Computed values

compound	symmetry	case	theory	remark	result	experiment
YScGaN3	Imm2	at 5 gigapascals	DFT-LDA	-	hole conductivity effective mass (directional harmonic mean) 0.464 m0	-
InGa4P2As3	Imm2	(001) biaxial strain, ε_∥ = -4.5%, ε_⊥ = 0	GGA-PBEsol	-	hole conductivity effective mass (directional harmonic mean) 0.161 m0; energy relative to the unstrained structure 52.76 meV atom⁻¹; average in-plane stress (tensile positive) -9.007 GPa	-
Y2Co6Al3B	P-6m2	-3% [0001] uniaxial strain	MVS	doubtful	net magnetic moment μ 0.3 μB per atom	-
SiO2	Cc	-0.75% biaxial strain in the (001) plane	SCAN+rVV10	-	conduction-band effective mass 0.56 m0	SiO2 (amorphous): electron mass = 0.5 m_e (film, tunnelling effective mass, thermally grown thin oxide, Fowler-Nordheim tunnelling)
Nb4FeCu3	P4/mmm	-	PBEsol+DMFT	doubtful: differences from other cells or methods may come from unequal k-meshes, smearings or other settings	quasiparticle mass enhancement 1/Z 1.226	-
Cu6SnGe	P4/mmm	-	HSE	-	near-Fermi-level density of states (DOS, window half-width ≈ 0.2 eV) 0.227 states/eV per atom	-
Hf3Zr2O10	R-3m	-	GGA-PBEsol	-	atomic volume 11 A^3/atom	-
In2Ga5P6Sb	R3m	-	r²SCAN	doubtful: the gap is so narrow that the bands may be inverted	conduction-band effective mass 0.11 m0	-
LuCu5	P6/mmm	-	GGA-PBEsol	-	near-Fermi-level density of states (DOS, window half-width ≈ 0.2 eV) 0.508 states/eV per atom	-
OsTlBr6	R-3m	+1.5% uniaxial strain along [11-20]	SCAN+rVV10	-	theoretical band gap 0.8 eV	-
Cd4SeTe3	P3m1	-	GGA-PBEsol	-	G_H 13.78 GPa; Young's modulus E in the Hill approximation 37.34 GPa; C11 62.35 GPa; C12 35.81 GPa; C13 29.65 GPa	-
MgZn4O5	Immm	-	MACE-MPA-0+D3(BJ) (machine-learned potential)	-	G_H 77.83 GPa; Young's modulus E in the Hill approximation 204.9 GPa; ν (Hill average) 0.316; v_L (polycrystal) 6.852 km/s; transverse elastic wave velocity in the polycrystal 3.551 km/s; Debye temperature from elastic constants 552.2 K	-
BaZn2As2	P-3m1	-1% equibiaxial strain in (0001)	r²SCAN	-	(0001) out-of-plane strain 0.532 %	-
FeMn2Te4	C2/m	-	PET-OMat-S (machine-learned potential)	-	enthalpy of formation -0.1 eV per atom	-
PbSrSc4O8	P-31m	lattice parameters set to BaSrSc4O8 values	HSE	-	theoretical lowest direct band-gap energy E_dir 4.431 eV	-
yttrium(III) bromide (YBr3)	Pmmn	-	r²SCAN	-	conduction-band effective mass 0.88 m0	-
Mg2LaTaO6	R-3	at 10 gigapascals	GGA-PBEsol	-	threshold energy for strong absorption (10 per micrometer) 4.576 eV; reflectivity at 589 nm 14.16 %; refractive index at 589 nm 2.207; k (589 nm) 0.000; refractive index at 193 nm 2.261; k (193 nm) 1.173	-
Hg5Se4Te	Immm	-	vdW-DF2	doubtful	near-Fermi-level density of states (DOS, window half-width ≈ 0.2 eV) 0.558 states/eV per atom	-
C10H24Cu2N4O8	P-1	at 0.5 GPa	r2SCAN+D4	not the ground state; doubtful	conduction-band effective mass 5.18 m0	-
CeCoNiBi2	P4/nmm	-	GGA-PBEsol	-	near-Fermi-level density of states (DOS, window half-width ≈ 0.2 eV) 2.250 states/eV per atom; spin polarisation in the vicinity of the Fermi level 61.62 %; largest single-site spin moment (m_max) 0.406 μ_B	-
BaSrPCl	R3m	-	HSE	-	theoretical band gap 2.1 eV	-
Ce2FeGe4	Amm2	under uniaxial strain of +2% in the [100] direction, other dimensions fixed	r²SCAN	-	theoretical band gap 0.0 eV	-
Ca4As2BrI	R-3m	-	GGA-PBEsol	without LO-TO splitting	ω_max(Γ) 234 cm-1	-
TlGaF6	R-3	+3% equibiaxial strain in (0001)	GW (G0W0 from HSE06)	-	theoretical band gap 6.8 eV	-